Simulation summary

Formula	Symmetry	System	Theory	Remark	Substitution energy [eV]
Cr3Si	Pm-3n	Mn substituting for Si, 1 in 8	GAM	doubtful: it includes the strain energy of another functional's geometry	3.5
Ga3Al4As2Sb5	P1	Sn substituting for Al (site 3 of 4), 1 in 8	PET-MAD-S 1.6 (machine-learned potential)	-	0.8